DFT results

According to HSE06 ΔSCF on r2SCAN+rVV10 geometries, a surface O atom (bonded to Hf, and to C of the adsorbate; 0.9 Å above the adsorbate-free surface's top heavy atom) beside intact adsorbed CO2 on hydroxylated monoclinic HfO2(001), with 7.6 bridging OH per nm² (coverage 0.95 per nm²) (remark: its lab check passed, but had no case like this; a bond of the surface opens) has an EB(O 1s) (adsorbate-free surface E_vac = 0, calibrated to one experimental line) of 536.56 eV and an O 1s binding energy shift relative to the substrate peak of 1.25 eV.
According to r2SCAN ΔSCF on r2SCAN+rVV10 geometries, a surface O atom (bonded to H and Zn, and to Hf of the adsorbate; donating an H bond to O; level with the adsorbate-free surface's top heavy atom) beside reacted Hf(NMe2)4 (turned into C8H25HfN4 (with H from the slab, on O)) on hydroxylated wurtzite ZnO(10-10), with 3.0 terminal OH, 3.0 bridging OH and 3.0 H2O per nm² (coverage 0.75 per nm²) (remark: its lab check passed, but had no case like this; other products may be lower) has an EB(O 1s) (adsorbate-free surface E_vac = 0, calibrated to one experimental line) of 535.95 eV, an O 1s binding energy shift relative to the substrate peak of 1.00 eV, an initial-state component of the O 1s binding energy shift with respect to the substrate line of 0.20 eV and a ΔBE_final(O 1s) vs. substrate peak of 0.80 eV.